DFT results

| Compound | Functional | Remark | Result |
|---|---|---|---|
| trigonal Si3N4 (10-10) covered by rhombohedral BaTiO3 (11-20) | r2SCAN+rVV10 | - | work of separation 2.75 J m⁻²; shortest interfacial contact distance 1.67 Å; interface dipole Δ -3.21 eV |
| Sc2Si2O7 (111)–CuPd (110) interface | r2SCAN+rVV10 | this method failed a lab check: a work of adhesion's change between two substrates | work of separation 0.850 J m⁻²; work of adhesion (limited to the metal's work of cohesion) 0.852 J m⁻²; contact angle 124 deg |
| Pd2Si contact to InAs (110) | r2SCAN with HSE06 band edges | this method failed a lab check: a barrier's change between two contacts on one III–V crystal; this method failed a lab check: a barrier's change between two nitrides or other such compounds on Si or Ge | Schottky barrier Φ_n -0.450 eV; Schottky barrier Φ_p 0.699 eV |
| Mg3Ti/a-ZrO2 | r2SCAN | a learned potential made the glass | Φ_m,vac (separated metal slab) 3.51 eV |
| trigonal AgScSe2 (0001) covered by hexagonal Ru7B3 (0001), coincidence cell 3 | r2SCAN+rVV10 | - | shortest interfacial contact distance 2.39 Å; interface dipole Δ 1.26 eV |
| cubic ScAl3 (110)/hexagonal YCuO2 (11-22) interface, coincidence cell 2 | r2SCAN+rVV10 with HSE06 band edges | this method failed a lab check: a barrier's change between two metals on one substrate | Schottky barrier Φ_n 0.999 eV; Schottky barrier Φ_p 2.93 eV |
| CaMoO4 (001)–Mo (110) interface | r2SCAN+rVV10 | this method failed a lab check: a work of adhesion's change between two substrates | work of separation 1.60 J m⁻²; work of adhesion (limited to the metal's work of cohesion) 1.60 J m⁻²; contact angle 122 deg |
| cubic Au (100)/monoclinic CuNbO3 (111) interface, coincidence cell 3 | r2SCAN+rVV10 with HSE06 band edges | this method failed a lab check: a barrier's change between two metals on one substrate | Schottky barrier Φ_n 1.17 eV; Schottky barrier Φ_p 1.07 eV |
| Fm-3m LiI(100) on C2/m Ga2O3(100) | r2SCAN+rVV10 | - | work of separation 0.258 J m⁻²; shortest interfacial contact distance 2.13 Å; interface dipole Δ 0.751 eV |
| tetragonal SrO2 (001)/cubic Ge (100) | r2SCAN+rVV10 with HSE06 band edges | - | valence band step from Ge to SrO2 -1.15 eV; conduction band step from Ge to SrO2 2.88 eV |
| Cr(110) on HfO2(111) (baddeleyite structure) | r2SCAN+rVV10 with HSE06 band edges | - | Schottky barrier Φ_n 1.38 eV |
| NaF (001)–Ir (111) interface | r2SCAN+rVV10 | - | interface spacing 3.03 Å |